Ru [P63/mmc], randomly placed Cu atoms on Ru sites, 12.0 per 100 lattice sites by DFT (PBEsol) => g(EF), electronic density of states per atom at the Fermi level 0.86 states/(eV atom)
In-Ga-Zn oxide (amorphous, 2:1:3 metal atomic ratio), In atom (bonded to 5 O; 3.93 Å from the defect) at an O vacancy (charge 0; the missing O was bonded to 3 In and 1 Zn; nearest metals Zn at 1.9 Å, In at 1.9 Å, In at 2.1 Å, In at 2.3 Å and Ga at 3.3 Å) by r2SCAN meta-GGA (remark: not checked against measurements; a learned potential made the glass; with the core hole its sign may differ) => In 1s XPS binding energy shift (initial-state approximation) referenced to the mean of all In sites in the defect-free film 0.31 eV, defect-induced initial-state shift in the In 1s binding energy of the same atom 0.06 eV
bilayer of boron phosphide on MoSSe (Se-Mo-S from the bottom) in AbA Bc stacking, stacking notation starts at the bottom, capitals mark anions, common in-plane lattice imposed on the layers by r2SCAN+rVV10 (remark: not checked against measurements) => perpendicular distance between facing atomic planes of neighbouring layers 3.360 Å, potential step (top vacuum minus bottom vacuum) -553.7 mV, in-plane rigid-layer mode frequency 27.5 cm^-1, interlayer breathing mode frequency in the rigid-layer approximation 56.5 cm^-1, 2D electron density lost by the bottom layer to the top layer -7.87 ×10¹² cm⁻²
Ru substituting for W at the coincidence interface of tetragonal WSi2(110) with Si-terminated 3C-SiC(111), one solute atom per 0.71 nm², matched at 4:9 surface cells, rotated by 0.2°, SiC strained by -1.7% and -2.5% by r2SCAN meta-GGA (remark: this method missed its lab check; an idealized interface, with no sites tried inside the SiC) => change in ideal work of separation per segregant atom, Rice-Wang thermodynamic model, segregant on the WSi2 fracture surface (negative if embrittling) -0.02 eV, ΔW_sep (solute on the WSi2 fracture surface) 0.00 J m⁻²